DFT results

In5GaS6, sheet, on the lattice of In5GaSe6 by r²SCAN → calculated minimum direct band gap 1.595 eV
MoSi2-type Au2Al [I4/mmm] by GGA-PBEsol → DOS near EF (about ±0.2 eV) 0.239 states/eV per atom, average Fermi velocity 11.55 10⁵ m/s
Ru [Im-3m] by optB88-vdW (remark: doubtful: the cell is unstable against strain in DFT) → elastic modulus C11 51.26 GPa, elastic modulus C12 399.4 GPa, elastic modulus C44 175.8 GPa
Zn2SSe [P3m1], (0001) plane strained biaxially by +2%, remaining dimensions unchanged by GGA-PBE (remark: without LO-TO splitting) → ω_max(Γ) 276 cm-1